Calculated properties

DFT-PBEsol predicts that Ta2Si(100) surface in I4/mcm, no. 140 (9.2 Å thick film) has a density of states within about 0.2 eV of the Fermi energy of 0.866 states/eV per atom.
DFT-PBE gives NiPdGeSi(010) surface in P2_1/m, no. 11 (5.1 Å thick film) (remark: doubtful) a density of states within about 0.2 eV of the Fermi energy of 0.410 states/eV per atom.
DFT-PBE predicts that a film with its surfaces parallel to the (001) planes of Cr (around 10 angstroms thick, outermost chromium swapped out for nickel) (remark: doubtful) has a density of states within about 0.2 eV of the Fermi energy of 1.167 states/eV per atom, a near-EF spin polarization of 25.91 % and a maximum local spin moment of 1.289 μB.
DFT-PBE gives FeB-type HfSi(010) surface (7.5 Å thick film) a density of states within about 0.2 eV of the Fermi energy of 0.489 states/eV per atom.